First-principles data

Q: What does PBEsol give for the band of the C-H stretch of CH bonded to two C (5 modes per cell) at the reacting site after the step O-H* + SiPh(OMe)3 → O-SiPh(OMe)2* + MeOH on amorphous SiO₂ surface with 4.1 OH groups per nm² (1.5 nm² cell) (remark: not checked against measurements; one small patch, and a learned potential made the glass; the product may have lower forms)?
A: The surface-normal component of the infrared intensity per cell is 0.7 km/mol.

Q: What does r²SCAN+rVV10 give for the band of the symmetric Ge-Si stretch of SiH2 bonded to two Ge (one mode per cell) at the reacting site before the step SiH2* → SiH* + H* (bridging neighbouring atoms of two dimers in one row (Ge and Ge)) on otherwise clean Si(001)-2×1 (2.4 nm² cell) (remark: not checked against measurements; less sure, as it couples to atoms that were held)?
A: The surface-normal component of the infrared intensity per cell is 0.3 km/mol.

Q: What does r²SCAN+rVV10 give for the band of the antisymmetric N-H stretch of NH2 bonded to Si (one mode per cell) at the reacting site after the step N-H* + Hf(NEtMe)4 → N-Hf(NEtMe)3* + HNEtMe on β-Si₃N₄(0001) with surface densities of 6.0 nm⁻² for NH₂ and 6.0 nm⁻² for NH (1.5 nm² cell) (remark: not checked against measurements; the product may have lower forms)?
A: The surface-normal component of the infrared intensity per cell is 0.2 km/mol.